Computed values

tetragonal HgAg$_2$SiSe$_4$ (I-42m), strained +2.25% in shear between [110] and [001]
functional: PET-MAD-S 1.6 (machine-learned potential)
remark: without LO-TO splitting
highest Γ-point phonon frequency: 397 cm⁻¹